DFT results

| Compound | Symmetry | Functional | Heat of formation [eV/atom] |
|---|---|---|---|
| cubic strontium tin fluoride SrSnF₆ | Fm3̄m | DFT (r2SCAN) | -3.32 |
| orthorhombic Cd1 Ge1 In1 Se4 Tl1 | I222 | MACE-MPA-0 (machine-learned potential) | -0.41 |